Computed values

monoclinic ordered CuBS1.5Se0.5 (space group C2), -2% biaxial strain in the (001) plane
functional: PET-OMat-S (machine-learned potential)
energy relative to the unstrained cell: 7.062 meV/atom
mean in-plane stress, positive in tension: -3.875 GPa

NbGe2 (space group I4/mmm)
functional: DFT (LDA)
lowest optical phonon at the zone centre (negative if imaginary): 165.2 cm⁻¹

trigonal Ga3NPSb (space group P3m1), +2.25% shear strain between [0001] and [11-20]
functional: PET-OMat-S (machine-learned potential)
remark: without LO-TO splitting
top optical phonon: 516 cm-1

trigonal SrSbAsO6 (space group P312)
functional: optPBE-vdW
energy of formation: -1.98 eV/atom

hexagonal MgNi2In (space group P63/mmc)
functional: DFT-r2SCAN
phonon-limited resistivity at 300 K: 11.7 μΩ cm

rhombohedral HgHfN2 (space group R-3m)
functional: PBE0-1/3
calculated band gap: 2.85 eV

RbLiZnS2 (space group C2/c), +3% biaxial strain in the (100) plane
functional: HISS
calculated smallest direct gap: 4.075 eV

orthorhombic TaW3CN3 (space group Pmm2)
functional: DFT-r2SCAN
density of states within about 0.2 eV of the Fermi level: 0.367 states/eV per atom